trigonal lead silicide (PbSi5) in P3m1, no. 156
functional: MACE-MPA-0 (machine-learned potential)
incompressibility: 70 GPa

rhombohedral lanthanum yttrium aluminum oxide (LaYAl2O6) in R32, no. 155, under uniaxial strain of +2.4% in the [0001] direction
functional: MACE-MPA-0 (machine-learned potential)
ΔE vs. the undeformed cell: 6.196 meV/atom
uniaxial stress σ (positive in tension): 7.545 GPa

CaMg2Bi2 in P-3m1
functional: DFT-PBEsol
lowest Γ-point phonon frequency excluding acoustic modes (imaginary reported as negative): 57.51 cm^-1

tetragonal ordered Zr0.25Ti0.75O2 in P-4m2, no. 115, (110)-plane biaxial strain: -3.6%
functional: DFT-PBE
remark: doubtful
m_h* (harmonic average over directions): 1.790 m_0

RbLaSn2O6 in I-42m, on the lattice of KLaSn2O6
functional: DFT-PBEsol
mean nearest-neighbour distance: 2.168 Å
average nearest-neighbor distance at the 20-coordinate Rb site: 3.133 Å

orthorhombic Hf2AlCsS5O in Amm2, no. 38
functional: DFT-PBE
formation energy: -1.49 eV per atom

gamma′-Fe4C in Pm-3m, no. 221, NSP calculation
functional: DFT-PBE
volume per atom: 10.0 Å³/atom

monoclinic Pt-Ni compound PtNi7 in C2/m, no. 12
functional: DFT (LDA)
remark: doubtful: it includes the strain energy of another functional's geometry
formation energy: -0.01 eV per atom